Computed values

According to vdW-DF2, BiO2(001) in No. 15 (14.6-Å-thick slab) has a workfunction of 6.85 eV.
According to GAM, a (001) film of MoNi2 (about 8 Å thick ({0001} on the underlying hexagonal axes)) has a workfunction of 4.73 eV.
According to r²SCAN+SOC, the (11-20) surface of Sc3Zr in P-6m2 (4.9 Å film) has a workfunction of 3.10 eV.
At the SOGGA level, a (110) slab of Co3Pt2Al (~8 Å thick ({110} of the parent tetragonal lattice), outermost Al replaced by Cu) shows a workfunction of 5.02 eV.
At the r2SCAN level, Ti4MoNi(110) in No. 123 (8.7-Å-thick slab) shows a workfunction of 4.29 eV.
At the r²SCAN+D3(BJ) level, a free-standing 2D crystal of PtSe4 in No. 14 (thickness of 2 layers) shows a workfunction of 5.04 eV.
At the PBEsol level, CaV2Ga4(101) in No. 139 (8.1-Å-thick slab) shows a workfunction of 4.63 eV.
According to r2SCAN, a (11-20) film of Zr2WVC4 (about 8 Å thick, with Ta for the outermost Zr) (remark: doubtful: the cells may differ in a second way, such as a distortion that only some of them made, so their differences needn't come from the stated change) has a workfunction of 4.08 eV.
According to PBEsol, Ta3Ru4Al(110) in No. 123 (10.8-Å-thick slab) has a workfunction of 4.66 eV.
At the TM level, a (100) slab of Sr2Pd2Bi3 (thickness: approx. 11 Å, indexing: ordered cell, substitution: As for outermost Bi) shows a workfunction of 2.97 eV.
According to r2SCAN, the (101) surface of Nb5AlSn2 in I4/mcm (9.2 Å film) has a workfunction of 4.07 eV.
According to MS-PBEl, a neutral Mo-on-Se antisite (next to 2 Mo and 1 Pt) in a sheet of PtVMoSe6 (27-atom cell) (remark: doubtful) has a workfunction of 5.16 eV.